Relaxed structures from a DFT study of an N vacancy near the interface of pseudomorphic Al0.5Ga0.5N on GaN(0001)

They can include metastable forms and reference structures, such as a clean host or a free molecule. Learned potentials proposed many of the starting structures, and made any amorphous part.

A periodic cell (Al40Ga120N159, charge -4, net moment 1 μB), relaxed in r2SCAN:
319
Lattice="12.7344 0 0 0 11.0283 0 0 0 25.6158" pbc="T T T"
N 1.622 4.584 0.647
N 0.012 1.831 0.721
N 3.196 1.805 0.736
N 6.386 1.842 0.736
N 9.563 1.836 0.678
N 7.992 4.597 0.689
N 11.165 4.594 0.724
N 0.016 7.339 0.67
N 3.206 7.352 0.727
N 6.392 7.367 0.686
N 9.57 7.352 0.725
N 1.6 10.098 0.727
N 4.787 10.109 0.678
N 7.977 10.114 0.726
N 11.154 10.102 0.676
N 4.858 4.633 0.855
Ga 1.607 0.913 1.349
Ga 4.786 0.914 1.344
Ga 7.976 0.926 1.345
Ga 11.153 0.914 1.325
Ga 0.046 3.679 1.319
Ga 3.226 3.678 1.291
Ga 9.572 3.673 1.333
Ga 1.613 6.405 1.307
Ga 7.968 6.431 1.336
Ga 11.168 6.43 1.34
Ga 0.009 9.172 1.325
Ga 3.2 9.189 1.34
Ga 6.375 9.194 1.331
Ga 9.569 9.192 1.343
Ga 6.411 3.683 1.377
Ga 4.81 6.453 1.37
N 1.6 0.915 3.309
N 4.796 0.914 3.308
N 7.979 0.918 3.302
N 11.153 0.915 3.288
N 0.02 3.676 3.288
N 3.198 3.674 3.29
N 6.404 3.667 3.336
N 9.569 3.673 3.295
N 1.606 6.43 3.283
N 7.973 6.433 3.298
N 11.159 6.433 3.297
N 4.793 6.456 3.332
N 0.009 9.184 3.288
N 3.198 9.194 3.3
N 6.381 9.193 3.295
N 9.566 9.19 3.299
Ga 0.011 1.839 3.923
Ga 3.198 1.842 3.92
Ga 6.385 1.832 3.942
Ga 9.568 1.837 3.931
Ga 1.615 4.592 3.919
Ga 4.791 4.596 3.909
Ga 7.984 4.596 3.943
Ga 11.165 4.591 3.921
Ga 0.019 7.347 3.924
Ga 3.191 7.355 3.931
Ga 6.385 7.359 3.942
Ga 9.566 7.35 3.928
Ga 1.601 10.107 3.927
Ga 4.788 10.109 3.936
Ga 7.973 10.109 3.929
Ga 11.158 10.108 3.928
N 0.007 1.839 5.885
N 3.193 1.837 5.886
N 6.379 1.834 5.9
N 9.561 1.838 5.89
N 1.601 4.596 5.884
N 4.787 4.596 5.883
N 7.975 4.598 5.899
N 11.154 4.595 5.883
N 0.009 7.352 5.885
N 3.188 7.354 5.892
N 6.382 7.356 5.899
N 9.562 7.353 5.887
N 1.599 10.107 5.887
N 4.784 10.107 5.894
N 7.969 10.109 5.888
N 11.152 10.11 5.886
Ga 1.6 0.92 6.517
Ga 4.782 0.919 6.523
Ga 7.97 0.918 6.528
Ga 11.153 0.919 6.522
Ga 0.011 3.677 6.519
Ga 3.195 3.677 6.514
Ga 6.376 3.678 6.52
Ga 9.565 3.676 6.525
Ga 1.6 6.431 6.521
Ga 4.784 6.432 6.518
Ga 7.971 6.435 6.528
Ga 11.153 6.432 6.521
Ga 0.009 9.189 6.521
Ga 3.19 9.19 6.525
Ga 6.377 9.192 6.528
Ga 9.56 9.19 6.523
N 1.597 0.919 8.48
N 4.78 0.919 8.482
N 7.966 0.918 8.488
N 11.148 0.919 8.48
N 0.005 3.676 8.482
N 3.19 3.677 8.477
N 6.373 3.677 8.484
N 9.558 3.676 8.483
N 1.597 6.433 8.48
N 4.781 6.434 8.482
N 7.966 6.434 8.485
N 11.148 6.433 8.482
N 0.005 9.19 8.48
N 3.188 9.191 8.486
N 6.373 9.192 8.485
N 9.556 9.19 8.484
Ga 0.004 1.838 9.115
Ga 3.189 1.84 9.111
Ga 6.37 1.838 9.117
Ga 9.558 1.839 9.116
Ga 1.599 4.595 9.112
Ga 4.779 4.595 9.114
Ga 7.965 4.596 9.115
Ga 11.147 4.595 9.117
Ga 0.006 7.353 9.114
Ga 3.187 7.351 9.115
Ga 6.372 7.353 9.115
Ga 9.555 7.352 9.119
Ga 1.594 10.11 9.115
Ga 4.781 10.111 9.116
Ga 7.963 10.109 9.121
Ga 11.148 10.11 9.114
N 3.184 1.841 11.072
N 6.363 1.838 11.081
N 9.55 1.84 11.076
N 12.729 1.837 11.079
N 1.592 4.598 11.073
N 4.771 4.595 11.078
N 7.959 4.598 11.075
N 11.137 4.595 11.08
N -0.001 7.355 11.074
N 3.179 7.352 11.079
N 6.368 7.355 11.075
N 9.545 7.353 11.082
N 1.586 10.109 11.078
N 4.776 10.112 11.076
N 7.954 10.109 11.084
N 11.142 10.112 11.075
Ga 1.591 0.921 11.701
Ga 4.771 0.919 11.714
Ga 7.958 0.921 11.706
Ga 11.137 0.918 11.715
Ga -0.001 3.678 11.701
Ga 3.179 3.676 11.712
Ga 6.366 3.678 11.703
Ga 9.545 3.676 11.715
Ga 1.587 6.434 11.713
Ga 4.775 6.435 11.702
Ga 7.954 6.433 11.716
Ga 11.141 6.436 11.703
Ga 3.183 9.193 11.702
Ga 6.363 9.19 11.717
Ga 9.55 9.192 11.707
Ga 12.73 9.191 11.714
N 1.62 0.938 13.658
N 4.74 0.902 13.687
N 7.986 0.938 13.665
N 11.103 0.901 13.687
N 0.025 3.696 13.659
N 3.147 3.659 13.684
N 6.395 3.696 13.661
N 9.511 3.658 13.688
N 1.555 6.419 13.685
N 7.922 6.416 13.69
N 4.805 6.454 13.659
N 11.168 6.455 13.66
N 3.212 9.213 13.659
N 6.331 9.173 13.69
N 9.577 9.21 13.666
N 12.697 9.176 13.686
Al 3.178 1.839 14.261
Ga 6.364 1.841 14.277
Al 9.543 1.839 14.267
Ga 12.73 1.838 14.269
Al 1.585 4.597 14.259
Ga 4.772 4.598 14.273
Al 7.951 4.596 14.267
Ga 11.135 4.599 14.271
Ga 3.183 7.357 14.271
Al 6.361 7.354 14.268
Ga 9.546 7.355 14.279
Al 12.726 7.356 14.261
Ga 1.589 10.111 14.275
Al 4.77 10.111 14.267
Ga 7.955 10.112 14.281
Al 11.136 10.111 14.267
N 1.544 4.58 16.149
N 3.14 1.819 16.152
N 9.506 1.82 16.162
N 0.018 1.851 16.224
N 6.388 1.858 16.236
N 4.796 4.616 16.229
N 7.912 4.579 16.161
N 11.155 4.617 16.228
N 6.324 7.335 16.162
N 12.685 7.339 16.152
N 3.21 7.376 16.227
N 9.569 7.372 16.24
N 1.613 10.127 16.235
N 4.734 10.092 16.16
N 7.978 10.129 16.243
N 11.098 10.091 16.162
Al 1.586 0.923 16.797
Ga 4.757 0.918 16.808
Al 7.951 0.925 16.807
Ga 11.124 0.916 16.808
Ga 3.166 3.674 16.797
Al 6.357 3.681 16.805
Ga 9.528 3.674 16.809
Al 12.72 3.676 16.779
Ga 1.575 6.44 16.787
Al 4.769 6.436 16.804
Ga 7.938 6.43 16.811
Al 11.137 6.438 16.8
Al 3.18 9.196 16.804
Ga 6.347 9.186 16.814
Al 9.545 9.195 16.807
Ga 12.717 9.188 16.808
N 1.612 0.942 18.68
N 7.98 0.94 18.697
N 0.001 3.686 18.654
N 3.128 3.663 18.737
N 6.384 3.697 18.689
N 1.548 6.438 18.726
N 4.796 6.454 18.688
N 11.166 6.456 18.689
N 3.21 9.217 18.693
N 9.574 9.212 18.697
N 4.732 0.905 18.757
N 11.094 0.9 18.763
N 9.498 3.658 18.762
N 7.912 6.416 18.767
N 6.321 9.172 18.771
N 12.69 9.177 18.763
Ga 6.357 1.85 19.347
Al 9.531 1.837 19.341
Ga 12.733 1.847 19.333
Al 3.162 1.85 19.337
Al 1.552 4.606 19.28
Al 7.929 4.591 19.342
Ga 11.138 4.597 19.335
Al 6.34 7.345 19.348
Ga 3.181 7.356 19.34
Ga 9.546 7.355 19.341
Al 12.723 7.35 19.336
Ga 1.592 10.122 19.343
Al 4.755 10.116 19.346
Ga 7.952 10.115 19.345
Al 11.127 10.109 19.34
Ga 4.751 4.594 19.368
N 1.425 4.635 21.102
N 3.13 1.802 21.194
N 9.5 1.817 21.228
N 7.901 4.576 21.224
N 6.314 7.33 21.233
N 12.68 7.344 21.22
N 4.729 10.094 21.232
N 11.096 10.092 21.226
N 0.019 1.856 21.284
N 6.385 1.857 21.297
N 4.78 4.605 21.29
N 11.133 4.614 21.285
N 3.205 7.367 21.291
N 9.569 7.373 21.296
N 1.613 10.125 21.295
N 7.979 10.129 21.3
Al 1.602 0.935 21.878
Ga 4.728 0.941 21.873
Al 7.945 0.927 21.877
Ga 11.129 0.92 21.872
Al 6.331 3.689 21.889
Ga 9.515 3.675 21.874
Al 12.722 3.691 21.851
Ga 1.57 6.402 21.856
Al 4.76 6.398 21.899
Ga 7.931 6.425 21.873
Al 11.139 6.434 21.862
Al 3.18 9.185 21.874
Ga 6.339 9.182 21.876
Al 9.546 9.196 21.87
Ga 12.721 9.184 21.87
Ga 2.996 3.691 22.042
N 12.72 3.692 23.737
N 1.629 0.904 23.763
N 4.703 0.944 23.828
N 7.99 0.939 23.765
N 11.111 0.89 23.824
N 6.453 3.697 23.763
N 9.514 3.655 23.827
N 1.584 6.347 23.811
N 4.833 6.444 23.777
N 7.933 6.421 23.828
N 11.18 6.451 23.753
N 12.703 9.139 23.824
N 3.222 9.194 23.763
N 6.327 9.184 23.83
N 9.588 9.212 23.76
Al 1.717 4.408 24.297
Al 9.549 1.836 24.394
Ga 0.037 1.851 24.376
Ga 6.351 1.868 24.392
Al 3.135 1.992 24.436
Ga 4.669 4.451 24.45
Al 7.956 4.594 24.405
Ga 11.151 4.592 24.386
Al 0.027 7.303 24.387
Ga 3.21 7.308 24.383
Al 6.355 7.343 24.403
Ga 9.564 7.354 24.388
Ga 1.605 10.099 24.388
Al 4.753 10.134 24.394
Ga 7.961 10.117 24.39
Al 11.152 10.098 24.393

A periodic cell (Al40Ga120N159, charge -3), relaxed in r2SCAN:
319
Lattice="12.7344 0 0 0 11.0283 0 0 0 25.6158" pbc="T T T"
N 3.18 1.901 0.56
N 0.003 1.859 0.711
N 6.374 1.863 0.717
N 9.553 1.856 0.675
N 1.585 4.621 0.711
N 7.971 4.616 0.681
N 11.151 4.613 0.722
N 0.004 7.372 0.677
N 3.195 7.381 0.728
N 6.382 7.388 0.687
N 9.561 7.371 0.724
N 1.598 10.132 0.716
N 4.775 10.135 0.666
N 7.97 10.135 0.72
N 11.144 10.127 0.671
N 4.829 4.649 0.829
Ga 7.964 0.945 1.343
Ga 11.143 0.934 1.329
Ga 1.615 0.96 1.304
Ga 4.758 0.958 1.29
Ga 0.011 3.697 1.346
Ga 3.205 3.717 1.317
Ga 9.553 3.693 1.331
Ga 7.959 6.449 1.34
Ga 1.597 6.46 1.345
Ga 11.156 6.453 1.348
Ga -0.001 9.209 1.333
Ga 3.194 9.218 1.344
Ga 6.368 9.221 1.335
Ga 9.56 9.212 1.345
Ga 6.392 3.704 1.359
Ga 4.799 6.481 1.378
N 1.606 0.943 3.268
N 4.769 0.943 3.26
N 7.966 0.937 3.296
N 11.146 0.933 3.286
N 0.005 3.692 3.3
N 3.187 3.689 3.287
N 6.387 3.688 3.317
N 9.557 3.692 3.29
N 7.963 6.449 3.297
N 11.151 6.45 3.3
N 1.597 6.454 3.3
N 4.784 6.469 3.328
N 0.003 9.207 3.289
N 3.19 9.213 3.296
N 6.371 9.213 3.292
N 9.558 9.207 3.297
Ga 6.367 1.85 3.926
Ga 0.009 1.851 3.92
Ga 3.189 1.859 3.927
Ga 9.557 1.855 3.931
Ga 1.6 4.61 3.928
Ga 4.783 4.612 3.918
Ga 7.97 4.611 3.941
Ga 11.148 4.609 3.932
Ga 0.006 7.37 3.937
Ga 3.186 7.377 3.942
Ga 6.378 7.378 3.944
Ga 9.556 7.367 3.932
Ga 1.596 10.134 3.919
Ga 4.779 10.137 3.924
Ga 7.965 10.127 3.931
Ga 11.148 10.126 3.933
N 0.004 1.847 5.88
N 3.186 1.848 5.884
N 6.367 1.845 5.885
N 9.554 1.849 5.887
N 1.595 4.607 5.886
N 4.778 4.607 5.883
N 7.965 4.607 5.896
N 11.146 4.606 5.889
N 0.002 7.364 5.891
N 3.184 7.367 5.896
N 6.374 7.367 5.897
N 9.555 7.363 5.889
N 1.593 10.124 5.879
N 4.778 10.124 5.882
N 7.963 10.12 5.887
N 11.145 10.12 5.887
Ga 1.595 0.93 6.523
Ga 4.777 0.93 6.525
Ga 7.961 0.929 6.524
Ga 11.147 0.93 6.523
Ga 0.004 3.685 6.522
Ga 3.188 3.688 6.52
Ga 6.369 3.685 6.521
Ga 9.556 3.686 6.528
Ga 1.594 6.443 6.526
Ga 4.779 6.443 6.523
Ga 7.964 6.445 6.53
Ga 11.146 6.443 6.527
Ga 0.004 9.203 6.523
Ga 3.185 9.206 6.524
Ga 6.37 9.205 6.526
Ga 9.554 9.2 6.527
N 1.594 0.923 8.484
N 4.777 0.923 8.483
N 7.962 0.923 8.485
N 11.145 0.923 8.481
N 0.002 3.679 8.483
N 3.186 3.68 8.48
N 6.37 3.679 8.483
N 9.554 3.68 8.485
N 1.594 6.437 8.483
N 4.778 6.437 8.485
N 7.963 6.437 8.487
N 11.145 6.437 8.487
N 0.003 9.194 8.482
N 3.186 9.196 8.484
N 6.369 9.196 8.484
N 9.553 9.194 8.486
Ga 0.001 1.841 9.119
Ga 3.186 1.843 9.116
Ga 6.368 1.841 9.119
Ga 9.554 1.842 9.117
Ga 1.595 4.598 9.115
Ga 4.776 4.597 9.117
Ga 7.962 4.598 9.117
Ga 11.144 4.597 9.12
Ga 0.003 7.356 9.117
Ga 3.185 7.355 9.117
Ga 6.37 7.356 9.117
Ga 9.552 7.355 9.123
Ga 1.592 10.112 9.119
Ga 4.778 10.114 9.118
Ga 7.96 10.112 9.12
Ga 11.146 10.113 9.117
N 3.184 1.836 11.076
N 6.363 1.834 11.083
N 9.551 1.837 11.078
N 12.729 1.834 11.082
N 1.592 4.593 11.076
N 4.771 4.591 11.082
N 7.96 4.594 11.078
N 11.138 4.591 11.084
N 3.179 7.347 11.081
N 9.546 7.348 11.086
N 0 7.35 11.078
N 6.368 7.35 11.078
N 1.587 10.104 11.083
N 4.777 10.107 11.078
N 7.955 10.105 11.084
N 11.143 10.107 11.077
Ga 1.591 0.916 11.704
Ga 4.772 0.914 11.716
Ga 7.959 0.917 11.706
Ga 11.138 0.914 11.717
Ga 0 3.674 11.705
Ga 3.18 3.672 11.715
Ga 6.367 3.674 11.705
Ga 9.547 3.672 11.719
Ga 1.588 6.428 11.716
Ga 4.775 6.43 11.705
Ga 7.955 6.428 11.719
Ga 11.143 6.43 11.708
Ga 3.184 9.186 11.704
Ga 6.365 9.184 11.717
Ga 9.551 9.187 11.708
Ga 12.73 9.184 11.717
N 1.621 0.927 13.664
N 4.744 0.89 13.69
N 7.991 0.928 13.666
N 11.108 0.891 13.691
N 3.151 3.648 13.689
N 9.517 3.648 13.694
N 0.03 3.687 13.664
N 6.399 3.687 13.664
N 1.559 6.405 13.69
N 4.807 6.441 13.664
N 7.926 6.404 13.694
N 11.173 6.441 13.669
N 3.215 9.196 13.662
N 6.336 9.159 13.691
N 9.582 9.198 13.668
N 12.699 9.16 13.691
Al 3.182 1.827 14.262
Ga 6.37 1.832 14.275
Al 9.549 1.829 14.269
Ga 12.732 1.831 14.272
Al 1.589 4.584 14.265
Ga 4.776 4.585 14.276
Al 7.956 4.584 14.271
Ga 11.142 4.585 14.281
Ga 3.185 7.34 14.278
Al 6.365 7.339 14.27
Ga 9.551 7.343 14.28
Al 12.733 7.34 14.269
Ga 1.592 10.096 14.27
Al 4.774 10.095 14.261
Ga 7.959 10.101 14.278
Al 11.14 10.099 14.267
N 0.021 1.844 16.232
N 3.147 1.799 16.156
N 6.399 1.846 16.235
N 9.514 1.807 16.166
N 1.554 4.559 16.159
N 4.801 4.596 16.236
N 7.92 4.56 16.169
N 11.168 4.597 16.245
N 3.211 7.349 16.241
N 6.329 7.313 16.167
N 12.697 7.314 16.166
N 9.577 7.354 16.244
N 1.617 10.104 16.229
N 4.74 10.067 16.154
N 7.986 10.113 16.241
N 11.105 10.076 16.164
Al 1.585 0.9 16.779
Ga 4.773 0.893 16.786
Al 7.96 0.909 16.803
Ga 11.13 0.901 16.806
Al 0.003 3.665 16.805
Ga 3.172 3.655 16.801
Al 6.362 3.666 16.811
Ga 9.537 3.659 16.814
Ga 1.582 6.407 16.811
Al 4.775 6.412 16.811
Ga 7.947 6.411 16.812
Al 11.143 6.418 16.806
Al 3.185 9.173 16.795
Ga 6.357 9.167 16.804
Al 9.551 9.178 16.803
Ga 12.722 9.167 16.803
N 1.601 0.906 18.659
N 4.759 0.868 18.731
N 7.991 0.925 18.695
N 3.144 3.621 18.749
N 0.036 3.68 18.699
N 6.385 3.684 18.705
N 4.804 6.419 18.704
N 11.172 6.431 18.699
N 3.216 9.188 18.685
N 9.581 9.193 18.696
N 11.103 0.884 18.765
N 9.511 3.644 18.776
N 1.559 6.386 18.77
N 7.924 6.393 18.771
N 6.335 9.145 18.76
N 12.693 9.146 18.76
Ga 0.006 1.826 19.331
Al 3.174 1.784 19.277
Ga 6.367 1.83 19.336
Al 9.54 1.821 19.338
Ga 11.152 4.578 19.35
Ga 3.19 7.334 19.338
Al 6.355 7.322 19.337
Ga 9.554 7.338 19.34
Al 12.728 7.324 19.334
Ga 1.594 10.09 19.324
Al 4.77 10.082 19.324
Ga 7.96 10.098 19.335
Al 11.134 10.089 19.333
Al 1.602 4.558 19.358
Ga 4.748 4.561 19.387
Al 7.937 4.572 19.352
N 3.139 1.654 21.106
N 9.509 1.808 21.225
N 1.577 4.544 21.241
N 7.899 4.556 21.244
N 6.329 7.306 21.219
N 12.693 7.306 21.219
N 4.749 10.044 21.209
N 11.102 10.078 21.222
N 0.029 1.843 21.29
N 6.389 1.849 21.293
N 4.745 4.571 21.34
N 11.177 4.592 21.312
N 3.212 7.354 21.289
N 9.579 7.357 21.299
N 1.605 10.079 21.278
N 7.987 10.119 21.294
Al 1.589 0.875 21.831
Ga 4.76 0.878 21.826
Al 7.952 0.921 21.867
Ga 11.131 0.909 21.862
Al 0.037 3.67 21.887
Al 6.315 3.676 21.91
Ga 9.53 3.663 21.875
Ga 1.591 6.399 21.858
Al 4.768 6.408 21.885
Ga 7.94 6.413 21.873
Al 11.146 6.42 21.869
Al 3.186 9.172 21.857
Ga 6.357 9.159 21.865
Al 9.551 9.186 21.866
Ga 12.716 9.157 21.861
Ga 3.119 3.451 22.052
N 1.59 0.886 23.726
N 3.218 9.231 23.748
N 4.755 0.884 23.787
N 11.107 0.92 23.818
N 7.989 0.968 23.756
N 0.121 3.73 23.782
N 6.317 3.741 23.795
N 9.511 3.675 23.828
N 7.93 6.427 23.826
N 1.551 6.473 23.807
N 11.179 6.457 23.759
N 4.849 6.564 23.75
N 6.352 9.197 23.82
N 9.587 9.223 23.756
N 12.68 9.17 23.816
Al 3.161 1.828 24.228
Ga 0.023 1.86 24.377
Ga 6.347 1.886 24.381
Al 9.544 1.856 24.396
Al 7.909 4.605 24.402
Ga 11.177 4.603 24.391
Al 1.742 4.685 24.437
Ga 3.205 7.377 24.386
Al 6.382 7.383 24.405
Ga 9.558 7.361 24.391
Al 12.723 7.362 24.396
Ga 1.587 10.095 24.384
Al 4.777 10.113 24.385
Ga 7.967 10.142 24.386
Al 11.138 10.124 24.392
Ga 4.514 4.719 24.474

A periodic cell (Al40Ga120N159, charge -2, net moment 1 μB), relaxed in r2SCAN:
319
Lattice="12.7344 0 0 0 11.0283 0 0 0 25.6158" pbc="T T T"
N 3.179 1.902 0.568
N 0.002 1.86 0.716
N 6.374 1.865 0.723
N 9.553 1.857 0.68
N 1.585 4.621 0.715
N 7.971 4.617 0.686
N 11.151 4.614 0.727
N 0.004 7.372 0.682
N 3.195 7.382 0.733
N 6.381 7.39 0.692
N 9.56 7.372 0.729
N 1.597 10.133 0.721
N 4.775 10.137 0.671
N 7.969 10.136 0.725
N 11.144 10.128 0.677
N 4.829 4.651 0.837
Ga 7.964 0.946 1.344
Ga 11.142 0.935 1.33
Ga 1.614 0.961 1.305
Ga 4.758 0.96 1.291
Ga 0.01 3.698 1.347
Ga 3.205 3.719 1.318
Ga 9.553 3.695 1.332
Ga 1.597 6.46 1.346
Ga 7.959 6.451 1.341
Ga 11.155 6.454 1.349
Ga 3.193 9.219 1.345
Ga 6.367 9.222 1.336
Ga 9.56 9.213 1.346
Ga 12.733 9.21 1.334
Ga 6.392 3.705 1.362
Ga 4.799 6.482 1.379
N 1.605 0.944 3.272
N 4.769 0.944 3.265
N 7.966 0.938 3.3
N 11.146 0.934 3.29
N 0.004 3.693 3.304
N 3.186 3.69 3.292
N 6.387 3.688 3.323
N 9.556 3.693 3.294
N 1.596 6.455 3.304
N 4.783 6.471 3.332
N 7.962 6.45 3.301
N 11.15 6.451 3.304
N 0.002 9.208 3.293
N 3.189 9.214 3.301
N 6.37 9.215 3.296
N 9.557 9.208 3.301
Ga 0.008 1.853 3.92
Ga 3.188 1.86 3.927
Ga 6.367 1.851 3.926
Ga 9.556 1.857 3.931
Ga 1.599 4.611 3.928
Ga 4.783 4.614 3.917
Ga 7.969 4.612 3.942
Ga 11.148 4.61 3.932
Ga 0.005 7.371 3.936
Ga 3.186 7.378 3.941
Ga 6.377 7.379 3.944
Ga 9.556 7.368 3.932
Ga 1.596 10.135 3.918
Ga 4.778 10.138 3.923
Ga 7.964 10.129 3.93
Ga 11.147 10.127 3.932
N 0.004 1.848 5.882
N 3.186 1.85 5.886
N 6.367 1.846 5.887
N 9.554 1.851 5.889
N 1.595 4.608 5.888
N 4.778 4.608 5.885
N 7.965 4.609 5.898
N 11.145 4.607 5.891
N 0.002 7.366 5.892
N 3.184 7.368 5.898
N 6.374 7.368 5.899
N 9.554 7.364 5.891
N 1.593 10.125 5.881
N 4.778 10.125 5.884
N 7.963 10.122 5.889
N 11.145 10.122 5.889
Ga 1.594 0.931 6.522
Ga 4.777 0.931 6.524
Ga 7.961 0.931 6.523
Ga 11.146 0.931 6.521
Ga 0.004 3.686 6.52
Ga 3.188 3.689 6.519
Ga 6.368 3.687 6.519
Ga 9.555 3.687 6.527
Ga 1.594 6.445 6.524
Ga 4.778 6.445 6.521
Ga 7.964 6.446 6.529
Ga 11.145 6.444 6.526
Ga 0.004 9.204 6.522
Ga 3.185 9.207 6.522
Ga 6.369 9.206 6.525
Ga 9.553 9.202 6.525
N 1.593 0.924 8.482
N 4.776 0.925 8.482
N 7.96 0.924 8.484
N 11.144 0.924 8.48
N 0.001 3.681 8.482
N 3.185 3.681 8.479
N 6.369 3.681 8.482
N 9.553 3.681 8.483
N 1.592 6.438 8.482
N 4.777 6.439 8.483
N 7.961 6.439 8.486
N 11.143 6.438 8.486
N 0.002 9.196 8.48
N 3.184 9.198 8.483
N 6.368 9.197 8.482
N 9.552 9.195 8.485
Ga -0.001 1.842 9.116
Ga 3.185 1.844 9.114
Ga 6.367 1.843 9.116
Ga 9.553 1.843 9.115
Ga 1.594 4.6 9.113
Ga 4.775 4.599 9.115
Ga 7.961 4.6 9.115
Ga 11.143 4.599 9.118
Ga 0.002 7.358 9.115
Ga 3.184 7.356 9.114
Ga 6.369 7.358 9.115
Ga 9.551 7.356 9.12
Ga 1.591 10.114 9.117
Ga 4.777 10.115 9.116
Ga 7.959 10.114 9.118
Ga 11.145 10.115 9.114
N 3.184 1.838 11.072
N 6.363 1.835 11.078
N 9.551 1.838 11.073
N 12.729 1.835 11.078
N 1.592 4.595 11.072
N 4.771 4.592 11.077
N 7.96 4.595 11.073
N 11.138 4.593 11.079
N 3.179 7.349 11.076
N 9.546 7.349 11.082
N 0 7.352 11.073
N 6.368 7.352 11.073
N 1.587 10.106 11.078
N 4.776 10.108 11.074
N 7.955 10.106 11.079
N 11.142 10.109 11.073
Ga 1.591 0.918 11.702
Ga 4.772 0.916 11.714
Ga 7.959 0.918 11.704
Ga 11.138 0.916 11.715
Ga -0.001 3.676 11.703
Ga 3.18 3.673 11.713
Ga 6.367 3.676 11.703
Ga 9.547 3.673 11.717
Ga 1.588 6.43 11.714
Ga 4.775 6.432 11.703
Ga 7.955 6.429 11.717
Ga 11.142 6.432 11.706
Ga 3.183 9.187 11.702
Ga 6.364 9.186 11.715
Ga 9.55 9.189 11.706
Ga 12.729 9.186 11.714
N 1.62 0.929 13.658
N 4.743 0.892 13.683
N 7.99 0.93 13.66
N 11.107 0.893 13.684
N 3.15 3.65 13.682
N 0.028 3.688 13.658
N 6.397 3.688 13.658
N 9.516 3.65 13.687
N 1.558 6.407 13.684
N 4.805 6.443 13.659
N 7.925 6.406 13.688
N 11.171 6.443 13.663
N 3.213 9.198 13.656
N 6.335 9.162 13.684
N 9.58 9.2 13.662
N 12.698 9.162 13.684
Al 3.181 1.829 14.26
Ga 6.368 1.833 14.274
Al 9.548 1.831 14.267
Ga 12.731 1.833 14.271
Al 1.589 4.586 14.263
Ga 4.775 4.587 14.275
Al 7.955 4.586 14.269
Ga 11.141 4.587 14.28
Ga 3.183 7.342 14.277
Al 6.364 7.341 14.268
Ga 9.549 7.344 14.28
Al 12.732 7.342 14.267
Ga 1.59 10.098 14.269
Al 4.774 10.097 14.259
Ga 7.958 10.102 14.277
Al 11.139 10.101 14.265
N 4.74 10.069 16.15
N 0.02 1.846 16.227
N 3.146 1.801 16.152
N 6.398 1.847 16.23
N 9.513 1.809 16.163
N 1.553 4.561 16.155
N 4.8 4.597 16.231
N 7.92 4.562 16.165
N 11.167 4.599 16.24
N 6.329 7.315 16.163
N 12.697 7.316 16.162
N 3.21 7.351 16.236
N 9.576 7.356 16.24
N 1.616 10.105 16.224
N 7.985 10.115 16.236
N 11.104 10.078 16.16
Al 1.584 0.902 16.779
Ga 4.772 0.895 16.787
Al 7.959 0.911 16.803
Ga 11.13 0.903 16.807
Al 0.002 3.666 16.805
Ga 3.171 3.656 16.802
Al 6.362 3.668 16.811
Ga 9.536 3.661 16.815
Ga 1.581 6.409 16.812
Al 4.774 6.414 16.811
Ga 7.946 6.413 16.813
Al 11.142 6.42 16.806
Al 3.184 9.175 16.795
Ga 6.356 9.168 16.805
Al 9.55 9.18 16.804
Ga 12.721 9.169 16.804
N 1.6 0.908 18.658
N 4.758 0.87 18.73
N 7.99 0.926 18.694
N 3.143 3.623 18.747
N 0.034 3.682 18.697
N 6.384 3.686 18.704
N 4.803 6.421 18.703
N 11.171 6.433 18.698
N 3.214 9.19 18.684
N 9.58 9.195 18.695
N 11.102 0.886 18.764
N 9.51 3.646 18.775
N 1.557 6.388 18.768
N 7.923 6.394 18.769
N 6.334 9.147 18.759
N 12.693 9.148 18.759
Ga 0.005 1.828 19.333
Al 3.173 1.785 19.278
Ga 6.366 1.832 19.338
Al 9.539 1.822 19.339
Ga 3.189 7.336 19.34
Al 6.354 7.324 19.338
Ga 9.553 7.34 19.342
Al 12.727 7.326 19.336
Ga 1.593 10.092 19.326
Al 4.769 10.084 19.326
Ga 7.959 10.1 19.338
Al 11.133 10.091 19.334
Al 1.6 4.56 19.358
Ga 4.747 4.563 19.388
Al 7.936 4.574 19.354
Ga 11.151 4.58 19.351
N 3.138 1.657 21.108
N 9.508 1.81 21.227
N 1.573 4.546 21.239
N 7.898 4.557 21.245
N 6.328 7.308 21.221
N 12.692 7.307 21.221
N 4.748 10.047 21.212
N 11.101 10.079 21.224
N 0.028 1.845 21.291
N 6.388 1.85 21.295
N 4.743 4.572 21.342
N 11.176 4.593 21.313
N 3.211 7.356 21.29
N 9.578 7.359 21.301
N 1.604 10.081 21.28
N 7.986 10.121 21.296
Al 1.588 0.878 21.834
Ga 4.759 0.88 21.829
Al 7.951 0.922 21.869
Ga 11.13 0.91 21.864
Al 0.035 3.672 21.889
Al 6.314 3.677 21.912
Ga 9.529 3.665 21.877
Ga 1.59 6.401 21.859
Al 4.767 6.409 21.887
Ga 7.939 6.415 21.875
Al 11.145 6.421 21.871
Al 3.185 9.174 21.86
Ga 6.356 9.161 21.867
Al 9.55 9.187 21.868
Ga 12.716 9.159 21.863
Ga 3.115 3.454 22.048
N 1.59 0.889 23.731
N 4.753 0.889 23.791
N 11.106 0.921 23.822
N 7.988 0.969 23.761
N 0.119 3.731 23.786
N 6.317 3.742 23.799
N 9.511 3.676 23.832
N 7.929 6.429 23.83
N 1.552 6.47 23.81
N 11.178 6.458 23.763
N 4.847 6.562 23.754
N 3.217 9.231 23.752
N 6.351 9.199 23.824
N 9.586 9.224 23.761
N 12.68 9.17 23.82
Al 3.159 1.833 24.232
Ga 0.022 1.861 24.379
Ga 6.347 1.888 24.383
Al 9.543 1.857 24.398
Al 7.91 4.607 24.405
Ga 11.175 4.604 24.393
Al 1.74 4.682 24.437
Ga 3.204 7.376 24.387
Al 6.381 7.384 24.407
Ga 9.558 7.362 24.392
Al 12.724 7.362 24.398
Ga 1.586 10.096 24.385
Al 4.775 10.116 24.387
Ga 7.966 10.143 24.388
Al 11.137 10.125 24.394
Ga 4.52 4.716 24.477
